N at the O position adjacent to F in an interstitial position in alpha-quartz silicon(IV) oxide (charge -1, C1 symmetry) was studied in PBEsol at r2SCAN's lattice, where its mean separation of the defect's nitrogen atom from 2 neighbouring silicon atoms equals 1.715 Å and its d(F–Si) at the defect equals 1.753 Å.

Within PBEsol at r2SCAN's lattice, C at a substitutional site adjacent to N in an interstitial position in Si (elemental silicon) (charge -1, Cs symmetry) is found to have a mean bond length d_N–Si from the defect N to its 2 nearest Si atoms (64-atom host supercell, 1×1×1 k-mesh) of 1.654 Å and a mean bond length d_C–Si from the defect C to its 4 nearest Si atoms (64-atom host supercell, 1×1×1 k-mesh) of 1.981 Å.

Within HSE06 at r2SCAN's lattice, antisite N on the O sublattice adjacent to an O monovacancy in sinoite (disilicon dinitride oxide) (charge -1, Cs symmetry) (remark: the structure may be metastable in r2SCAN) is found to have a mean separation of the defect's nitrogen atom from 2 neighbouring silicon atoms of 1.620 Å.